HSE06 predicts that NbCoPdSi2 (No. 119) has a N(E) within ~0.2 eV of E_F of 0.161 states/eV per atom, a spin polarization near the Fermi level of -11.27 % and a maximum spin magnetic moment on a single atom of 1.680 Bohr magnetons.
HSE06 predicts that VCu3 (Fm-3m) has a N(E) within ~0.2 eV of E_F of 0.354 states/eV per atom and a Fermi velocity averaged over the Fermi surface of 4.163 10⁵ m/s.
optB86b-vdW predicts that TiV2C2 (No. 166) has a N(E) within ~0.2 eV of E_F of 0.367 states/eV per atom.
MS2 predicts that AlSc2In (Pmmm) (on the lattice of MgSc2In) has a N(E) within ~0.2 eV of E_F of 0.838 states/eV per atom and a Fermi velocity averaged over the Fermi surface of 2.860 10⁵ m/s.
vdW-DF2 gives Ir2NiCuAl4 (No. 65) a N(E) within ~0.2 eV of E_F of 0.344 states/eV per atom.
r2SCAN+SOC predicts that Sc3Ag2Zn3 (No. 189) has a N(E) within ~0.2 eV of E_F of 0.800 states/eV per atom.
LDA gives CaNiC2 (No. 38) a N(E) within ~0.2 eV of E_F of 0.181 states/eV per atom, a Fermi velocity averaged over the Fermi surface of 2.150 10⁵ m/s, a Hill shear modulus of 85.35 GPa, a Young's modulus (Voigt–Reuss–Hill average) of 211.2 GPa, a Poisson's ratio from the Hill-averaged bulk and shear moduli of 0.237 and an isotropic aggregate V_P of 7.577 km s⁻¹.
r2SCAN gives Cu5Ge (R32) a N(E) within ~0.2 eV of E_F of 0.273 states/eV per atom, a free-carrier plasma energy averaged over all directions of 6.306 eV, an ω_p (basal plane) of 6.285 eV, an intraband plasma frequency ω_p (E ∥ c) of 6.348 eV, a direction-averaged ρλ of 10.59 10⁻¹⁶ Ω m² and a basal-plane ρλ of 10.07 10⁻¹⁶ Ω m².
r2SCAN gives ordered AgSn0.5Ge0.5As (No. 1) a N(E) within ~0.2 eV of E_F of 0.152 states/eV per atom.
r2SCAN predicts that Si3C (No. 44) (ε_biax = -4.5% in the (001) plane) has a N(E) within ~0.2 eV of E_F of 0.185 states/eV per atom, a strain energy per atom of 45.18 meV/atom and a mean biaxial stress (tension positive) of -10.66 GPa.
PBEsol predicts that TiNbZn2 (No. 123) (+2% axial strain in the [100] direction) has a N(E) within ~0.2 eV of E_F of 0.675 states/eV per atom, a Fermi velocity averaged over the Fermi surface of 3.792 10⁵ m/s, a strain energy per atom of 2.433 meV/atom and a stress along the uniaxial loading direction (positive for tension) of 2.652 GPa.
LDA predicts that AgSbSe (No. 31) has a N(E) within ~0.2 eV of E_F of 0.340 states/eV per atom.